Calculated properties

RPBE on rescaled rev-vdW-DF2 geometries predicts that inward hopping of F at the Si termination of TaSi2(10-12) (F coverage 1.0 × 10¹⁴ cm⁻², on-surface → subsurface (to 2.15 Å depth), lowest-energy site for each) (remark: not checked against measurements) has an overall energy barrier without zero-point correction of 3.59 eV.

HSE06 on r²SCAN geometries gives an O vacancy (charge +1; the missing O was bonded to 2 In and 2 Zn; nearest metals Zn at 1.9 Å, Zn at 2.0 Å, In at 2.4 Å, In at 2.5 Å and Ga at 3.3 Å) in amorphous 2:1:1 indium-gallium-zinc oxide (remark: not checked against measurements; a learned potential made the glass; it may ionize in a larger cell; this form is never the stable one in HSE06) a standard deviation σ of the entire In, Ga and H hyperfine pattern in ESR of 64.7 mT, a standard deviation σ of the entire In, Ga and H hyperfine pattern in ESR after removing the nucleus with the largest contribution of 36.6 mT and a spin participation ratio (as a fraction of a cell of about 170 atoms) of 0.077.

DFT-HSE06 gives a C dangling bond (backed by three Si) near the interface of SiO2 on 4H-SiC(11-20) (0.9 Å into the 4H-SiC from interface 2) (remark: one site in one model; one charge is only metastable; this method failed its lab check) an E_t − E_v (+1/0), 4H-SiC of -0.11 eV, a +1/0 charge-transition level with respect to the 4H-SiC CBM, positive below it of 3.24 eV, a defect level (+1/0) above E_V of a-SiO2 of 2.00 eV and an E_C − E_t (+1/0, a-SiO2) of 5.47 eV.

ωB97M-V//ωB97X-D3(BJ) gives the gas-phase dissociation tBuSH → tBu + SH (parent molecule: tert-butanethiol) (remark: not checked against measurements) a bond dissociation energy at 0 K of 3.04 eV.

RPBE gives Cl migration along the N-terminated Cu(111)/TiN(111) coincidence interface (4:3 coincidence cell, rotation angle 30°, TiN strained by -2.4% and -2.4%) (remark: the same calculation in r2SCAN missed its lab check; an idealized interface) a Cl_Cu–V_Cu pair migration barrier along [-101] of 0.69 eV and a Cl_Cu–V_Cu pair migration barrier along [1-21] of 0.69 eV.

HSE06 (partly with r²SCAN force constants) + T-matrix and Boltzmann transport gives Al in an interstitial position in zinc-blende Ge0.5Si0.5 (ordered host, 1×10²⁰ defects per cm³ in charge state +1, at 300 K, within the RTA, excluding free-carrier scattering) (remark: the same calculation in r2SCAN missed its lab check on dopants that give free carriers; from a small supercell, whose images affect the defect strongly; the real, disordered material conducts heat much less well) a frequency up to which the spectral thermal conductivity integrates to 50% of κ_lat of 1.7 THz and a MFP below which phonons contribute 50% of the lattice thermal conductivity of 940 nm.

ωB97X-D3(BJ) predicts that gaseous SnPhCl3 (name: trichloro(phenyl)tin) has a center-to-ligand Sn-C separation of 2.088 Å, a center-to-ligand Sn-Cl separation of 2.296 Å, a smallest C–Sn–Cl valence angle of 111 degrees, a largest C–Sn–Cl bond angle of 114 degrees, a Cl-Sn-Cl bond angle (min.) of 106 degrees and a ∠(Cl–Sn–Cl)_max of 109 degrees.

HISS gives a F-on-N substitution next to a Ga monovacancy in gallium mononitride (GaN) (spin state with total moment 1 μB for defect charge +2 and 2 μB for defect charge +1) (remark: the spin is unsure; may be a broken-symmetry spin state) an offset ΔQ of the potential energy curve minima for charge states +2 and +1 of 1.96 amu^½ Å and a largest shift in atomic position between the relaxed +2 and +1 charge states of 0.17 Å.

r²SCAN+rVV10 predicts that HfI4 adsorbed on a full inhibitor layer of ethanol (bound by EtOH + OH* → C2H5O* + H2O; 5.9 per nm²) on a-HfO2 (6.7 OH/nm²) (supercell area of 1.19 nm²) (remark: one patch of a glass that a learned potential made) has a closest I···H contact, I of the molecule to H of an inhibitor of 2.94 Å, a precursor Hf height above the top non-hydrogen atom of the undisturbed layer of 0.4 Å and a q_Bader of the adsorbed molecule of 0.07 e.

RPBE//r²SCAN+rVV10 predicts that the reaction CH3(g) + H* → CH4(g) (abstraction by a radical) at a surface Si atom on 4H-SiC(11-20):H (surface supercell of 1.07 nm²) (remark: not checked against measurements) has an adsorption energy prior to reaction, negative for binding of 0.05 eV, a net reaction energy including product desorption, from separated reactants to separated products of -0.96 eV, a pre-desorption reaction energy, from separated reactants to adsorbed products of -0.91 eV and a ΔE_des of the gaseous product of -0.06 eV.

r²SCAN+rVV10 predicts that CF3COOH adsorbed on α-quartz SiO2(0001) with 9.7 geminal silanols per nm² (coverage 0.70 per nm², intact) has a surface deformation energy of 0.27 eV, a molecular deformation energy on adsorption of 0.08 eV, an interaction energy of the deformed adsorbate and surface of -0.99 eV and a ΔE_c,nl on adsorption (nonlocal dispersion term) of -0.20 eV.

RPBE ΔSCF on r²SCAN+rVV10 geometries predicts that a surface O atom (bonded to 3 Ru, and to Ga of the adsorbate; level with the adsorbate-free surface's top heavy atom) beside intact adsorbed GaMe3 on Ru(0001), with a quarter layer of O in hcp hollows (2×2) (coverage 0.99 per nm²) (remark: its lab check passed, but had no case like this; at best metastable, as a reacted form is lower) has a binding energy of the O 1s photoemission line (zero at the Fermi level, calibrated using one measured line) of 530.46 eV.